Simulation summary

At the HISS level, W_Ga-H complex near the a-SiO2/a-InGaZnO4 interface (0.3 Å into the a-InGaZnO4 from interface 1) (remark: one site in one model; the glass itself may hold the carrier; the passivant doesn't stay bonded at the defect; its depth differs with its charge; not checked against measurements) shows a +3/+2 trap level above the valence band edge of amorphous InGaZnO4 of 2.56 eV.